Calculated properties

When ScZrTi intermetallic in P-6m2 is calculated with r2SCAN meta-GGA, the Sc–Ti nearest-neighbor distance is 2.82 Å and the minimum Zr–Zr interatomic distance is 3.11 Å.
When ScHfTi intermetallic in Cmcm is calculated with r2SCAN meta-GGA, the Hf–Ti nearest-neighbor distance is 2.98 Å and the Sc–Hf nearest-neighbor distance is 3.10 Å.
When Br1 Cl3 Pu1 in Cmcm is calculated with r2SCAN+rVV10, the Pu–Cl nearest-neighbor distance is 2.49 Å and the Pu–Br nearest-neighbor distance is 2.66 Å.
When the barium lanthanum sulfide Ba5La3S8 in R-3m is calculated with r2SCAN+rVV10, the La–S nearest-neighbor distance is 2.97 Å and the Ba–S nearest-neighbor distance is 3.08 Å.